{"formula": "clean (111) surface of copper", "case": "H2O adsorbed on a full inhibitor layer of pyridine (bound by pyridine → C5H4N* + ½ H2; 4.7 per nm²), 1.48 nm² cell", "xc": "r2SCAN+rVV10", "shortest H–C distance between the molecule and the surface (H in the molecule, C in the surface) [Å]": 2.37, "sum of the Bader net atomic charges over the adsorbed molecule [e]": -0.03}